DFT results

Q: What does r²SCAN give for a (100) slab of TlAgGeTe3 (P4/mcc)?
A: The specific surface energy is 0.15 J m⁻².

Q: What does r²SCAN, of the electrons alone, at long wavelengths give for Cs2AuPO4 (C2/m)?
A: The optical anisotropy Δn is 0.323 and the refractive index n is 1.741.